With optB88-vdW, we obtain for Ge substituting for Al (4-fold site) in SrAg2Al2 (Cmme) (1 in 12) (remark: doubtful: it includes the strain energy of another functional's geometry) a substitution energy of 0.20 eV. Calculations on a Ba dopant on a Sr site in strontium palladium copper arsenide (Sr₂PdCuAs₂) (No. 187) (1 in 8) with DFT-HSE06 yield a substitution energy of 0.13 eV. Calculations on P substituting for N in In4NAs3 (P-4m2) (1 in 4) with r2SCAN+D3(BJ)-ATM yield a substitution energy of -1.56 eV. With DFT-r2SCAN, we obtain for a S dopant on an As site in chalcopyrite cadmium silicon arsenide (1 in 16) a substitution energy of 0.45 eV.